Simulation summary

Compound & Symmetry & Functional & Result & measured \\
\hline
lead chlorofluoride & P-62m & r2SCAN, of the electrons alone & n_max − n_min 0.096; refractive index 2.147 & PbClF (matlockite, P4/nmm): refractive index 2.1 (at 589 nm) \\
CsS2O3 & C2 & r2SCAN+rVV10 & net spin moment 0.00 Bohr magnetons per atom & - \\
rhombohedral antimony triiodide & - & r2SCAN+rVV10 & lowest optical phonon frequency at Γ 38 1/cm; highest zone-centre phonon wavenumber with the longitudinal-optical (LO) correction 180 1/cm; average frequency ω_avg of the polar lattice vibrations 87 1/cm & - \\
Sc2PtAu & P4/mmm & PBEsol & net spin moment 0.00 Bohr magnetons per atom & - \\
BS2 & Cm & r2SCANh & formation energy from the elements -0.44 eV atom⁻¹ & - \\
TiGe2SiO8 & C2 & r2SCAN+rVV10 & atomic volume 14.7 A^3/atom & - \\
SrPb2S3 & P-3m1 & r2SCAN & electron band mass 0.30 m_e & - \\
zincblende sodium chloride & - & r2SCAN+rVV10 & density 1.68 g/cc; formation energy with respect to competing phases 137 meV atom⁻¹; atomization energy per atom 3.23 eV atom⁻¹ & NaCl (Fm-3m): density 2.165 g/cm³ (printed as relative density), cohesive energy 153 kcal/mol, or 3.32 eV per atom (six-coordinate structure) \\